{"formula": "Ir(cod)Cp/purge/HCOOH/purge cycle for thermal ALD of Ir on Ir(100)", "case": "doses: 10 Pa for 2 s then 100 Pa for 10 s, with 5 s purges, cod: 1,5-cyclooctadiene", "xc": "a mean-field microkinetic model on r²SCAN+rVV10//rev-vdW-DF2 (worse than guessing on published processes)", "remark": "this model missed its lab check; the model has no sink for the precursor's carbon, so any that stays limits growth; no growth of Ir, with solid C favoured; that may be false, as this functional puts deposition too far uphill", "net Ir gain per ALD cycle at a substrate temperature of 100 °C [atoms/nm²]": 0.00, "net Ir gain per ALD cycle at a substrate temperature of 200 °C [atoms/nm²]": 0.00, "net Ir gain per ALD cycle at a substrate temperature of 300 °C [atoms/nm²]": 0.00}
{"formula": "silicon", "sg": "No. 227", "case": "vanadium on the silicon site at the undissociated screw dislocation, Burgers vector 1/2⟨110⟩, line along ⟨110⟩, core structure: glide set, reconstructed with a double period, one defect per 15.4 Å of line", "xc": "HSE06 on r²SCAN geometries", "remark": "the same calculation in r2SCAN missed its lab check", "binding energy to the dislocation in charge state -1 (positive = attractive) [eV]": 1.01, "binding energy to the dislocation in charge state 0 (positive = attractive) [eV]": 1.15}
{"formula": "hexagonal lanthanum oxide", "case": "vacancy-Al pair (Va_O–Al_La), charge -2, spin 1, on the O site with 4 La at a mean 2.39 Å, about C1 symmetry, nucleus: La with 7 O at 2.32 to 2.78 Å, 3.84 Å from the atom with the most spin", "xc": "hybrid DFT (HSE06)", "remark": "hardly checked against measurements for such a metal; the ground state is unsure; probably depends on the cell's size; the orbital term is left out, and may be large; the isotropic part lacks core polarization", "isotropic hyperfine constant a_iso of ¹³⁹La [MHz]": 18.4, "b(¹³⁹La) (A∥ = a_iso + 2b) [MHz]": -0.31}
{"formula": "an interstitial O2 molecule in amorphous InGaZnO4 (cooled at 3 K/ps)", "case": "mean over sites beside voids", "xc": "HISS + transition-state theory with r²SCAN prefactors", "remark": "a learned potential made the glass; not checked against measurements; it may sooner change its charge at most sites; a lower hop is often missed; one hop doesn't show how mobile it is", "log10 of the hop frequency (s⁻¹) of O2 over its lowest migration barrier at 100 °C, q = 0": -12.4, "log10 of the hop frequency (s⁻¹) of O2 over its lowest migration barrier at 250 °C, q = 0": -5.4, "log10 of the hop frequency (s⁻¹) of O2 over its lowest migration barrier at 400 °C, q = 0": -1.5}
{"formula": "amorphous phase of In-Ga-Zn-O with 4:1:1 cation stoichiometry", "case": "Ga atom (neighbours O at 1.83, 1.84 and 1.91 Å; H at 1.57 Å; nearest metal Ga at 2.98 Å; 1.57 Å from the defect) at an O vacancy with one H 3.5 Å away (charge -1; as H on metal; the missing O was bonded to 2 In and 1 Ga; the metals nearest to the vacant site are In at 1.7 Å, In at 1.8 Å, In at 2.1 Å, In at 3.0 Å and In at 3.6 Å)", "xc": "DFT (r2SCAN)", "remark": "such values missed their lab check; a learned potential made the glass; it may ionize in a larger cell; metals trap two of the electrons, and in HSE06 such forms are almost never as stable as charge +1", "C_Q (e²qQ/h) of ⁷¹Ga [MHz]": 18.8, "EFG tensor asymmetry": 0.79}
{"formula": "Si-Si bond-breaking attack of NH2O⁻(aq) on the SiH(OH)2-SiH3 cluster model of silicon", "case": "3 further explicit waters, etchant at 1 mol/L, associative path", "xc": "r²SCAN-D4/SMD//B3LYP-D4", "remark": "this method missed its lab check", "relative free energy of the product complex (PC) at 25 °C, with the sum of the isolated reactants set to zero [kJ/mol]": -118.7}
{"formula": "H-covered Ge(111) with one adatom bound to each topmost Ge", "case": "etch step (*Ge)Ge(OH)3 + H2O(g) → *GeH + Ge(OH)4(g) (H2O breaking the last Ge-Ge back bond), 1.25 nm² cell", "xc": "r²SCAN+rVV10", "remark": "so low a frequency is only rough", "lower bound on the magnitude of the TS imaginary frequency [cm-1]": 105}
{"formula": "monoclinic ZrO2(010) sandwiched between TiN(001) electrodes with an excess of 5.5 O atoms/nm²", "case": "Ti atom (bonded to 1 O at 1.96 Å, 5 N at 2.02 to 2.35 Å and 1 F at 2.08 Å; bonded to the added F; in the electrode's outer plane) at F on O's site (2.0 Å into the monoclinic ZrO2(010) from the electrode's outer plane) in a stack", "xc": "r²SCAN ΔSCF", "remark": "atoms' shifts narrowly missed their lab check; one small model of the interface", "Ti 2p3/2 BE (vs. EF, calibrated to one measured line) [eV]": 456.18, "ΔEB(Ti 2p) relative to the electrode-interior average without the defect [eV]": 1.14}
{"formula": "*NH3 → *NH2 + *H on CH2CHCHCH2*-precovered Mo(110), 1.8 CH2CHCHCH2* nm⁻²", "case": "1.12 nm² cell", "xc": "harmonic transition-state theory on RPBE//rev-vdW-DF2", "remark": "the layer has a lower arrangement that the search missed; any barrier to entering the layer is left out", "log10 of the reactive uptake coefficient at 300 °C, excluding site blocking by the layer": -6.1}
{"formula": "product complex of the gas-phase abstraction Cu(iPr-amd) + O → Cu(CH3CH(CH2)NC(CH3)NCH(CH3)CH3) + OH", "case": "triplet; iPr-amd: N,N'-diisopropylacetamidinate", "xc": "r²SCAN-D4//ωB97X-D3(BJ)", "remark": "not checked against measurements", "enthalpy minus the summed enthalpies of the isolated reactants, all at 298 K [kJ/mol]": -354.0}
{"formula": "GaN", "sg": "P63mc", "case": "Ca on Ga's site at the threading screw (c-type) dislocation, Burgers vector [0001], line along [0001], lowest core structure found, one defect per 10.4 Å of line", "xc": "HSE06 on r²SCAN geometries", "remark": "the same calculation in r2SCAN missed its lab check in Si", "dislocation binding energy with the Fermi level at the middle of the band gap, positive if attractive, defect charge -1 in the bulk and 0 at the dislocation core [eV]": 1.94, "binding energy to the dislocation in charge state +1 (positive = attractive) [eV]": 4.85, "binding energy to the dislocation in charge state 0 (positive = attractive) [eV]": 3.29, "binding energy to the dislocation in charge state -1 (positive = attractive) [eV]": 1.73}
{"formula": "rearranged form of amorphous Al2O3 with F, then modified (O replaced by 2 F: 0.9 per nm²)", "case": "recoil ejection of AlF from the surface, kick along the outward normal to the group AlF as a whole with ligands that it shared with its neighbours, which has 3 Al-O, 1 Al-F and 1 F-Al bonds to the surface and whose Al lies 3.95 Å below the highest atom, 1.11 nm² cell at 0 K", "xc": "DFT (r2SCAN)", "remark": "a learned potential made the glass", "pre-recoil average Bader net charge of the aluminum atoms bonded to it [e]": 2.50, "pre-recoil average Bader net charge of the fluorine atoms bonded to it [e]": -0.89, "pre-recoil average Bader net charge of the oxygen atoms bonded to it [e]": -1.65}
{"formula": "reaction Co(acac)3* → Co(CH3C(O)CHC(CH2)O)(acac)2* + H* on Si-terminated CoSi2(111) precovered with 6.1 Co per nm²", "case": "1.49 nm² cell, acac: acetylacetonate", "xc": "harmonic transition-state theory on r²SCAN+rVV10//rev-vdW-DF2", "remark": "the same calculation in rev-vdW-DF2 missed its lab check on clean surfaces' barriers; may include the slab's own magnetism; the barrier may be too high, as the path starts above the reactants' lowest state; may be too fast, as any rise to the separated fragments isn't counted", "base-10 logarithm of the forward reaction rate constant in s⁻¹ at 200 °C": 7.5, "base-10 logarithm of the forward reaction rate constant in s⁻¹ at 300 °C": 8.4, "base-10 logarithm of the forward reaction rate constant in s⁻¹ at 400 °C": 9.1}
{"formula": "SiH3(NiPr2) adsorbed on a bare GaAs(110) slab", "case": "coverage 0.74 per nm², intact", "xc": "RPBE-D3//r²SCAN+rVV10", "remark": "the same calculation in r2SCAN+rVV10 missed its lab check", "adsorption energy E_ads (negative = exothermic) [eV]": -0.69}
{"formula": "monoclinic zirconia", "case": "Ir substitutional on Zr (Ir_Zr), net spin 4 μB at charge +3 and 3 μB at charge +2", "xc": "hybrid DFT (HSE06)", "remark": "the spin is unsure; from an extrapolated curve; such values missed their lab check", "relaxation energy in charge state +3, from the equilibrium geometry of charge state +2 [eV]": 1.02, "electron–phonon coupling strength (Huang–Rhys factor) in charge state +3, from the geometry of charge state +2": 26}
{"formula": "Ru(0001) (clean)", "case": "band of the rock of CH3 bonded to N (mixed with the antisymmetric N-C stretch of CH3 bonded to N; the 3rd highest in wavenumber of 3 such; 2 modes per cell) at the reacting site before the step NMe2* → NMe* + CH3* (earlier: NMe2 is adsorbed alone), 1.0 nm² cell", "xc": "r²SCAN+rVV10", "remark": "not checked against measurements", "surface-normal component of the infrared intensity per cell [km/mol]": 0.0}
{"formula": "SnS-type PbSnSe2 monolayer, SnSe side up and PbSe side down", "case": "uniform polarization reversal at fixed lattice", "xc": "HSE06 on r²SCAN+rVV10 geometries", "remark": "not checked against measurements; not at this method's own saddle", "energy barrier for polarization reversal [meV per 4-atom cell]": 12.73}
{"formula": "HfO2(-111) (monoclinic, hydroxylated, 2.3 terminal OH + 2.3 bridging OH + 2.3 H2O per nm²)", "case": "surface O atom (bonded to 2 Hf, and to Si of the adsorbate; 1.2 Å below the adsorbate-free surface's top heavy atom) beside reacted Si2Cl6 (split into Cl4Si2 (on O) and 2 × Cl (on Hf)), coverage 0.76 per nm²", "xc": "r²SCAN on r²SCAN+rVV10 geometries", "remark": "other products may be lower", "net Bader charge of the oxygen atom in the ground state [e]": -1.52, "final-state partial charge on O from Bader analysis, including the charge of the core hole [e]": -0.90}
{"formula": "Si2H6 adsorbed on Si-terminated IrSi(011) (axes b < a < c) precovered with 4.4 PF3 per nm²", "case": "1.57 nm² cell", "xc": "RPBE//rev-vdW-DF2", "remark": "the same calculation in rev-vdW-DF2 missed its lab check on clean surfaces; an adsorbed state may be short-lived; it may split as it lands; it binds differently on the clean surface", "ΔE_ads relative to the clean surface (positive = weaker adsorption) [eV]": -0.13}
{"formula": "amorphous phase of In-Ga-Zn-O with 2:3:1 cation stoichiometry", "case": "O atom (of a hydroxyl; neighbours In at 2.22 Å (which has 6 O), In at 2.23 Å (6 O), In at 2.27 Å (6 O); H at 0.989 Å; 0.99 Å from the defect) at interstitial H (charge -1; as a hydroxyl; nearest metals In at 2.6 Å, In at 2.7 Å, In at 2.7 Å, In at 2.8 Å and In at 2.9 Å)", "xc": "DFT (r2SCAN)", "remark": "such values missed their lab check; a learned potential made the glass; it may ionize in a larger cell; metals trap two of the electrons, and in HSE06 such forms are almost never as stable as charge +1; includes a lasting rearrangement of the glass", "¹⁷O quadrupolar coupling constant C_Q [MHz]": -5.05, "EFG tensor asymmetry": 0.42}
{"formula": "4H-silicon carbide", "case": "P-B pair (P_C–B_C), 4H polytype, charge +1, spin 1/2, on the quasi-cubic site of C and the quasi-cubic site of C, about C1 symmetry, nucleus: C with 4 Si at 1.85 to 1.90 Å, 3.1 Å from the atom with the most spin", "xc": "r²SCAN on HSE06 geometries", "site spin magnetisation (Voronoi-cell integration) [electrons]": 0.037}
{"formula": "amorphous phase of In-Ga-Zn-O with 1:3:2 cation stoichiometry", "case": "Zn atom (with a share of the trapped electrons; neighbours O at 1.94, 1.98 and 2.09 Å; nearest metal In at 2.59 Å; 1.91 Å from the defect) at an O vacancy (charge 0; the missing O was bonded to 2 In, 1 Ga and 1 Zn; nearest metals In at 1.8 Å, Zn at 1.9 Å, In at 2.3 Å, Zn at 3.2 Å and Ga at 3.2 Å)", "xc": "HSE06 ΔSCF on r²SCAN geometries", "remark": "not checked against measurements; a learned potential made the glass; includes a lasting rearrangement of the glass", "Zn 2p core-level binding energy shift relative to the Zn average in the defect-free film [eV]": -0.39}
{"formula": "TaN", "sg": "P-6m2", "case": "Rh migration by the vacancy mechanism, on Ta's site, paired with a vacancy of Ta", "xc": "RPBE on r²SCAN geometries", "remark": "not checked against measurements", "solute–vacancy binding energy (positive = attractive) [eV]": 0.89}
{"formula": "SiO2/Si0.5Ge0.5(001) strained to Si", "case": "Si dangling bond (backed by two Si and one Ge, a centre of the Pb family) near the interface, 0.9 Å into the Si0.5Ge0.5 from interface 1, total charge 0, reaction: Si-H → bare Si + H on a nearby anion", "xc": "HSE06 + transition-state theory with a kT/h prefactor", "remark": "one path at one site in one model; this method missed its lab check", "log10 of the zero-point-energy-corrected forward reaction frequency in Hz (s⁻¹) at 125 °C": -12.1, "log10 of the zero-point-energy-corrected forward reaction frequency in Hz (s⁻¹) at 400 °C": -1.7}
{"formula": "In-Zn-O in the amorphous phase (In:Zn at. ratio 2:1)", "case": "O atom (bonded to 3 In and 1 Zn; 2.72 Å from the defect) at interstitial H (charge -1; as a hydroxyl; nearest metals Zn at 2.2 Å, In at 2.3 Å, In at 2.4 Å, In at 2.6 Å and Zn at 2.7 Å)", "xc": "HSE06 on r²SCAN geometries", "remark": "such values missed their lab check; a learned potential made the glass; it may ionize in a larger cell; metals trap two of the electrons, and in HSE06 such forms are almost never as stable as charge +1; includes a lasting rearrangement of the glass", "¹⁷O quadrupolar coupling constant C_Q [MHz]": 2.47}
{"formula": "water attack on the SiN_x model cluster Si(NH2)2(OH)-NHSiH3 in the aqueous phase with rupture of the Si–N bond", "case": "4 further explicit waters, in pure water, associative path", "xc": "PBE0-D3(BJ)/SMD//B3LYP-D4", "remark": "this method missed its lab check", "reactant-complex free energy at 25 °C, referenced to the free reactants [kJ/mol]": 6.9, "ΔG‡(TS1) vs. separated reactants (Si–O formation, 25 °C) [kJ/mol]": 54.5, "Gibbs free energy at 25 °C of adduct intermediate Int1 referenced to the infinitely separated reactants [kJ/mol]": 49.9, "TS2 free energy vs. free reactants (2 H transfers, 25 °C) [kJ/mol]": 47.3, "Gibbs free energy change from the separated reactants to the second intermediate, an adduct, at 25 °C [kJ/mol]": -5.3, "free energy of the H-transfer transition state TS3 relative to the isolated reactants at 25 °C [kJ/mol]": 26.7}
{"formula": "HfSiO4", "sg": "I41/amd", "case": "B on Si's site next to Ti on Hf's site, in its lowest form at each charge", "xc": "DD-r²SCAN", "remark": "the pair may not be bound; the supercell may bias an open shell's anisotropy; not checked against measurements", "dΔE_f/dε for (001) in-plane biaxial strain (positive in tension), q = -3, εF = 0 at the VBM [meV/%]": -36, "minimum ∂E_form/∂ε over orientations, uniaxial tension along [100] with lateral relaxation, charge state -3, Fermi level at Ev [meV/%]": -38, "formation energy change per unit tensile strain under [100] uniaxial stress, highest value over orientations, q = -3, EF at the valence band maximum [meV/%]": 5}
{"formula": "α-cristobalite SiO2(101) with 4.9 single silanols per nm²", "case": "band of the Si-O stretch of OH bonded to Si (mixed with the bend of OH bonded to Si; motion of the slab's own bonds; the lower in wavenumber of 2 such; one mode per cell) at the reacting site after the step Hf-O-H* + SiMe3(NMe2) → Hf-O-SiMe3* + HNMe2 (earlier: HfCl4 binds at O-H and loses Cl as HCl, then H2O replaces the grafted group's Cl with OH, releasing HCl (three times)), 1.6 nm² cell", "xc": "rev-vdW-DF2", "remark": "such values missed their lab check in r2SCAN+rVV10; another conformer than in r2SCAN+rVV10; the product may have lower forms", "harmonic vibrational frequency [cm-1]": 877}
{"formula": "layered hexagonal (held flat) GaN with In on 16.7% of the cation sites", "case": "clamped to the wurtzite phase's (0001) plane at +3% biaxial strain, one quasi-random Ga40In8N48 cell", "xc": "r²SCAN+rVV10", "remark": "not checked against measurements", "unit-cell edge length a [Å]": 3.333, "c-axis length [Å]": 4.859}
{"formula": "indium on the hafnium site near the interface of a-HfO2 on a-In2O3", "case": "1.3 Å into the amorphous HfO2 from interface 1, at a site bonded to 6 O", "xc": "hybrid DFT (HSE06)", "remark": "one site in one model; shallow levels aren't counted", "preferred charge state for a Fermi level at the valence band top of amorphous In2O3 [e]": 1, "stable charge state at the CBM of amorphous In2O3 [e]": -1}
{"formula": "B-doped silica glass with B/Si = 4/15 (simulated as Si30B8O72)", "case": "reaction Si-O + HCl → Si-Cl + H-O of one molecule with one Si-O bond, at one 1.61 Å bond picked as typical, with the attacked Si bonded to 4 O, and the leaving O to 2 Si at an angle of 144° to the bond, at the transition state", "xc": "r²SCAN+rVV10", "remark": "the glass is a bond-switching model", "interatomic distance from the attacked Si center to the leaving-group O [Å]": 1.95, "distance between the attacked Si and the Cl of the molecule [Å]": 2.24, "d(Cl_molecule–H_transferred) [Å]": 2.41, "O(leaving)–H(transferred) distance [Å]": 0.98}
{"formula": "wurtzite AlN", "sg": "P63mc", "case": "Sc on Al's site next to Si on Al's site, charge 0, spin 1/2, about C1 symmetry, nucleus: Al with 4 N at 1.87 to 1.94 Å, 2.97 Å from the atom with the most spin", "xc": "PBEsol on HSE06 geometries", "quadrupole coupling constant CQ(²⁷Al) [MHz]": -3.31, "site spin magnetisation (Voronoi-cell integration) [electrons]": 0.084}